Computed values

formula, symmetry, system, functional, remark, result
a single Ag adatom at a close-packed step of fcc Co(100), -, -, r2SCAN+rVV10, this method missed its lab check on barriers, "Ed on the upper terrace (hop mechanism) 0.301 eV; step-edge diffusion barrier (hopping along the step's foot) 0.171 eV; barrier for adatom descent by rolling over the step edge, from the upper-edge site 0.530 eV; excess energy of the hop-down transition state over the terrace-hop transition state 0.235 eV; descent saddle-point energy for the exchange mechanism, relative to the upper-edge adsorption site 0.892 eV; ESB for descent by exchange (descent transition state relative to terrace transition state) 0.596 eV"
cyclo[CCHCHCHCH] adsorbed on Si-terminated IrSi(011) (axes b < a < c) precovered with 15.3 Si per nm², -, 1.57 nm² cell, rev-vdW-DF2, the surface itself rearranges; an adsorbed state may be short-lived; the layer is metastable, "shortest C-Si distance (adsorbate C, surface Si) 1.86 angstrom; largest C-C bond length inside the adsorbate 1.50 angstrom; length of the longest C-H bond within the adsorbed species 1.10 angstrom"
cubic Y2O3, Ia-3, "Al on Y's site next to interstitial O, charge -2, on the Y site with 6 O at 2.25 to 2.33 Å, atom: Al with 4 O at 1.75 to 1.83 Å, part of the defect", HSE06 ΔSCF on r2SCAN geometries, "such values missed their lab check, which had only other elements", Al 2p core-level binding energy shift relative to substitutional Al on the Y site in charge state 0 -0.90 eV
YAG (Al₅Y₃O₁₂), -, Ni_Y center, DD-RSH-CAM, this method missed its lab check on levels, "spectral width of the emission at T = 300 K (e⁻ capture, initial q = 0) 0.83 eV"